DFT results

With PBEsol, we obtain for Hf3ZrO8 (Amm2) (-2.4% uniaxial strain along [010], other dimensions held) an energy relative to the unstrained cell of 8.509 meV/atom and a uniaxial stress, positive in tension of -10.15 GPa.
With r2SCAN, we obtain for monoclinic lanthanum lutetium aluminum oxide La2LuAlO6 (#12) ([010] axis strained uniaxially by -3.6%) an energy relative to the unstrained cell of 12.72 meV/atom and a uniaxial stress, positive in tension of -8.742 GPa.